Computed values

reaction H2O* + O* → 2 OH* on Ru/Si-terminated CsCl-type RuSi(110) precovered with 14.4 Si per nm², 0.97 nm² cell by harmonic transition-state theory on r2SCAN+rVV10//rev-vdW-DF2 (remark: the same calculation in rev-vdW-DF2 missed its lab check on clean surfaces' barriers; the surface itself rearranges; an adsorbed state may be short-lived) -> log10 of the backward rate constant in s⁻¹ (300 °C, per site at unit coverages) 5.7
reaction OH* → H* + O* on Si-terminated IrSi(011) (axes b < a < c) precovered with 15.3 Si per nm², 1.57 nm² cell by harmonic transition-state theory on RPBE//rev-vdW-DF2 (remark: the surface itself rearranges; the barrier may be too high, as the path starts above the reactants' lowest state; the layer is metastable) -> log10 of the backward rate constant in s⁻¹ (300 °C, per site at unit coverages) -2.7